We ran rev-vdW-DF2 on the reaction chain-C6* → CCCCC* + C* on Al-terminated γ-TiAl(110) (chain-C6: a chain of bare carbon atoms) (remark: not checked against measurements) and found that its ΔE of reaction with adsorbates at infinite separation is -0.26 eV.